Simulation summary

| crystal | system | method | remark | result |
|---|---|---|---|---|
| Si–Br bond-breaking reaction in water between HF and the Si(SiH₃)₃–Br cluster model of halogen-etched Si | 4 additional explicit H₂O, etchant at 1 mol L⁻¹, associative reaction path | ωB97M-V/C-PCM//B3LYP-D4 | this method missed its lab check; the change with temperature is unreliable; rough, as its top isn't a saddle | log10 of the Eyring rate per bond in s⁻¹ (80 °C, 1 mol/L of etchant) 6.0 |
| the aqueous cleavage of the Ge-H bond of GeH(SiH3)2-H (a cluster model of SiGe) by NH2O⁻ | 3 further explicit waters, etchant at 1 mol/L, direct path with no adduct | LC-ωPBE-D3(BJ)/SMD//B3LYP-D4 | this method missed its lab check; the change with temperature is unreliable; ωB97M-V's barriers for Ge and SiGe are far above those from measured etch rates | log10 of the Eyring rate per bond in s⁻¹ (80 °C, 1 mol/L of etchant) -7.6 |
| aqueous cleavage of the Al-N bond of Al(OH)2(H2O)-NHAl(OH)2(H2O) (a cluster model of AlN) by NH2OH (by its O) | 3 additional explicit waters, etchant concentration 1 mol/L, via initial coordination of the entering group to the metal | ωB97M-V/C-PCM//B3LYP-D4 | this method missed its lab check; the change with temperature is unreliable; the metal has fewer neighbors than in many solids, so may react far more easily than its film; the metal may hold too few waters; ωB97M-V's barriers on metals are below measured ones; forms with a further bridge, which can be much lower, were left out | log10 of the Eyring rate per bond in s⁻¹ (80 °C, 1 mol/L of etchant) 4.4 |
| aqueous-phase Si–O bond scission by HF + H₃O⁺ in the SiGe model cluster SiH₂(GeH₃)-OH | 3 extra explicit H2O, [preassociated etchant] = 1 M, associative mechanism | PBE0-D3(BJ)/SMD//B3LYP-D4 | this method missed its lab check; the change with temperature is unreliable | log10 of the Eyring rate per bond in s⁻¹ (80 °C, 1 mol/L of preassociated etchant) 4.5 |
| the aqueous cleavage of the Si-O bond of Si(OH)3-OPO(OH)2 (a cluster model of phosphosilicate glass) by water (helped by H3PO4) | 3 further explicit waters, etchant at 1 mol/L, associative path | PBE0-D3(BJ)/SMD//B3LYP-D4 | this method missed its lab check; the change with temperature is unreliable | log10 of the Eyring rate per bond in s⁻¹ (80 °C, 1 mol/L of etchant) 4.3 |
| breaking of the Si-N bond by HF₂⁻(aq) in SiN_x modeled as the cluster Si(OH)₃-NHSiH₃ | 6 additional explicit H₂O, etchant at 1 mol L⁻¹, associative reaction path | PBE0-D3(BJ)/SMD//B3LYP-D4 | this method missed its lab check; the change with temperature is unreliable; ωB97M-V's Si-N barriers are far below those from measured etch rates | log10 of the Eyring rate per bond in s⁻¹ (80 °C, 1 mol/L of etchant) 3.1 |
| aqueous cleavage of the Si-O bond of Si(C(CH3)3)(CH3)2-OSiH3 (a cluster model of a silylated oxide or low-k film) by H3PO4 | 3 additional explicit water molecules, 1 M etchant, direct pathway without adduct formation | PBE0-D3(BJ)/SMD//B3LYP-D4 | this method missed its lab check; the change with temperature is unreliable | log10 of the Eyring rate per bond in s⁻¹ (80 °C, 1 mol/L of etchant) -8.5; log10 of the Eyring rate per bond in s⁻¹ (160 °C, 1 mol/L of etchant) -6.3 |
| aqueous Ga(OH)₂(H₂O)-AsH₂ + HF reaction (Ga–As cleavage, GaAs cluster model) | 1 more explicit water molecule(s), etchant 1 M, mechanism in which the metal first takes up the new group | r2SCAN-D4/SMD//B3LYP-D4 | this method missed its lab check; the change with temperature is unreliable; the metal has fewer neighbors than in many solids, so may react far more easily than its film; the metal may hold too few waters; ωB97M-V's barriers on metals are below measured ones | log10 of the Eyring rate per bond in s⁻¹ (80 °C, 1 mol/L of etchant) 3.5 |
| aqueous InCl₂(H₂O)-OIn(OH)₂(H₂O) + HF reaction (In–O cleavage, In₂O₃ cluster model) | 3 additional explicit waters, etchant concentration 1 mol/L, via initial coordination of the entering group to the metal | PBE0-D3(BJ)/SMD//B3LYP-D4 | this method missed its lab check; the change with temperature is unreliable; the metal has fewer neighbors than in many solids, so may react far more easily than its film; the metal may hold too few waters; ωB97M-V's barriers on metals are below measured ones; forms with a further bridge, which can be much lower, were left out | log10 of the Eyring rate per bond in s⁻¹ (80 °C, 1 mol/L of etchant) 8.5 |
| wet-etch reaction in which aqueous HF₂⁻ breaks the Si-Si bond of silicon modeled as a Si(OH)₃-SiF₃ cluster | 3 additional explicit H₂O, etchant at 1 mol L⁻¹, associative reaction path | LC-ωPBE-D3(BJ)/SMD//B3LYP-D4 | this method missed its lab check; the change with temperature is unreliable | log10 of the Eyring rate per bond in s⁻¹ (80 °C, 1 mol/L of etchant) 6.2 |
| aqueous cleavage of the Si-C bond of Si(OH)F2-CH2SiH3 (a cluster model of SiC or SiCO) by F⁻ with NH4⁺ | 3 extra explicit H2O, [preassociated etchant] = 1 M, associative mechanism | PBE0-D3(BJ)/SMD//B3LYP-D4 | this method missed its lab check; the change with temperature is unreliable; B3LYP-D4 and ωB97M-V disagree, so the saddle may be misplaced | log10 of the Eyring rate per bond in s⁻¹ (80 °C, 1 mol/L of preassociated etchant) -9.1 |
| aqueous cleavage of the Ge-Ge bond of Ge(OH)-Ge at a corner of a ten-atom cage cut from germanium and capped with H, as on a (111) face (a cluster model of germanium) by HF | 3 additional explicit H₂O, etchant at 1 mol L⁻¹, associative reaction path | PBE0-D3(BJ)/SMD//B3LYP-D4 | this method missed its lab check; the change with temperature is unreliable; rough, as its top isn't a saddle; ωB97M-V's barriers for Ge and SiGe are far above those from measured etch rates | log10 of the Eyring rate per bond in s⁻¹ (80 °C, 1 mol/L of etchant) -8.7 |
| aqueous TiF₃-OTi(OH)₃ + H₃PO₄ reaction (Ti–O cleavage, TiO₂ cluster model) | 3 additional explicit waters, etchant concentration 1 mol/L, via initial coordination of the entering group to the metal | PBE0-D3(BJ)/SMD//B3LYP-D4 | this method missed its lab check; the change with temperature is unreliable; the metal has fewer neighbors than in many solids, so may react far more easily than its film; the metal may hold too few waters; ωB97M-V's barriers on metals are below measured ones; forms with a further bridge, which can be much lower, were left out | log10 of the Eyring rate per bond in s⁻¹ (80 °C, 1 mol/L of etchant) 5.8; log10 of the Eyring rate per bond in s⁻¹ (160 °C, 1 mol/L of etchant) 7.0 |
| the aqueous oxidation of the Ge-Ge bond of GeH2(GeH3)-GeH3 (a cluster model of germanium) by HOCl | 3 further explicit waters, etchant at 1 mol/L, one-step oxidation | ωB97M-V/SMD//B3LYP-D4 | this method missed its lab check; the change with temperature is unreliable; B3LYP-D4 and ωB97M-V disagree, so the saddle may be misplaced; only the oxidant's O transfer was searched, and its Cl transfer may be much faster; ωB97M-V's barriers for Ge and SiGe are far above those from measured etch rates | log10 of the Eyring rate per bond in s⁻¹ (80 °C, 1 mol/L of etchant) -9.5 |
| attack of aqueous F⁻, accompanied by NH₄⁺, on SiGe (modeled by the SiH₂(GeH₃)-GeH₃ cluster) with rupture of the Si–Ge bond | 3 extra explicit H2O, [preassociated etchant] = 1 M, associative mechanism | r2SCAN-D4/SMD//B3LYP-D4 | this method missed its lab check; the change with temperature is unreliable; ωB97M-V's barriers for Ge and SiGe are far above those from measured etch rates | log10 of the Eyring rate per bond in s⁻¹ (80 °C, 1 mol/L of preassociated etchant) -1.0 |
| SiF₃–Ge(GeH₃)₃ + H2O (aqueous Si–Ge cleavage, SiGe cluster model) | model with 3 extra explicit waters, reacting associatively in pure water | PBE0-D3(BJ)/SMD//B3LYP-D4 | this method missed its lab check; the change with temperature is unreliable; ωB97M-V's barriers for Ge and SiGe are far above those from measured etch rates | log10 of the Eyring rate per bond in s⁻¹ (80 °C, in pure water) 1.0; log10 of the Eyring rate per bond in s⁻¹ (160 °C, in pure water) 1.6 |